Within r2SCAN meta-GGA, Pd4Ni2Ge3 (Amm2) is found to have a cell parameter a of 3.554 Å, a b-axis length of 10.90 Å, a c lattice constant of 6.497 Å, a ρ_calc of 10.04 g cm⁻³, an average nearest-neighbor distance of 2.431 Å and an average distance between Ge and its 9 nearest neighbours of 2.533 Å.